| Formula | Space group | Method | Ionisation energy of a hydrogen-like donor [meV] | Hydrogenic donor radius [Å] | Static dielectric constant for point-charge screening |
|---|---|---|---|---|---|
| AgZnGaTe3 | No. 8 | r2SCAN+rVV10 | 9.2 | 66.2 | 11.8 |
| Ga2S3 (digallium trisulfide) | No. 122 | DFT-r2SCAN | 41.7 | 17.9 | 9.6 |
| La(OH)2F | No. 11 | DFT-r2SCAN | 162.86 | 4.7 | 10.5 |
| pyrite-type CdS2 | - | DFT (LDA) | 36.9 | 13.5 | 14.6 |
| Mg4Te3S | No. 25 | r2SCAN+rVV10 | 81.2 | 12.4 | 7.2 |
| MgBeSi2C3 | No. 194 | DFT-r2SCAN | 18.5 | 22.8 | 17.1 |
| Zn13Ga2O16 | No. 139 | DFT-r2SCAN | 5.4 | 50.3 | 26.9 |
| LuCuSe2 | No. 12 | DFT-r2SCAN | 94.5 | 5.2 | 14.4 |
| HfSn2S6 | No. 162 | r2SCAN+rVV10 | 51.6 | 8.5 | 17.2 |
| AgCd2AlS4 | No. 121 | DFT-r2SCAN | 42.5 | 19.9 | 8.5 |
| chalcopyrite lithium selenoindate | - | DFT-r2SCAN | 55.75 | 15.7 | 8.3 |
| LiInS2 | R-3m | r2SCAN+rVV10 | 19.1 | 17.1 | 21.5 |